Simulation summary

C$_4$H$_{12}$O$_{14}$P$_2$Zn [P-1] was studied in r2SCAN+rVV10, where its C44 equals 17.2 GPa, its C55 equals 26.5 GPa, its C66 equals 23.6 GPa, its C14 equals 2.9 GPa, its C15 equals -6.0 GPa and its C16 equals 2.9 GPa.